Simulation summary

Within r²SCAN, Hf2NbZn6 in P6/mmm is found to have an abs. cross section per particle volume (small sphere in water, 400–700 nm) of 16 μm²/μm³ and an abs. cross section per particle volume (small sphere in water, 700–1350 nm) of 5.6 μm²/μm³.
Within r2SCAN+rVV10, Sn5SbTe4 in I4/m is found to have an abs. cross section per particle volume (small sphere in water, 400–700 nm) of 8.1 μm²/μm³ and an abs. cross section per particle volume (small sphere in water, 700–1350 nm) of 1.5 μm²/μm³.
HgPdRh2O6 in Cmmm was studied in r²SCAN, where its abs. cross section per particle volume (small sphere in water, 400–700 nm) equals 9.6 μm²/μm³ and its abs. cross section per particle volume (small sphere in water, 700–1350 nm) equals 8.6 μm²/μm³.
BaRh2Si2 in No. 139 was studied in r²SCAN, where its abs. cross section per particle volume (small sphere in water, 400–700 nm) equals 19 μm²/μm³ and its abs. cross section per particle volume (small sphere in water, 700–1350 nm) equals 6.4 μm²/μm³.
Within r²SCAN, Ga4Rh2Zr3 in No. 174 is found to have an abs. cross section per particle volume (small sphere in water, 400–700 nm) of 13 μm²/μm³ and an abs. cross section per particle volume (small sphere in water, 700–1350 nm) of 3.6 μm²/μm³.
Within r²SCAN, Ca2InSi2 in No. 127 is found to have an abs. cross section per particle volume (small sphere in water, 400–700 nm) of 15 μm²/μm³ and an abs. cross section per particle volume (small sphere in water, 700–1350 nm) of 6.7 μm²/μm³.
Ga5PtSc in No. 123 was studied in r²SCAN, where its abs. cross section per particle volume (small sphere in water, 400–700 nm) equals 13 μm²/μm³ and its abs. cross section per particle volume (small sphere in water, 700–1350 nm) equals 5.2 μm²/μm³.
Within r²SCAN, F12Rb2YZn3 in No. 166 is found to have an abs. cross section per particle volume (small sphere in water, 400–700 nm) of 2.5 μm²/μm³ and an abs. cross section per particle volume (small sphere in water, 700–1350 nm) of 14 μm²/μm³.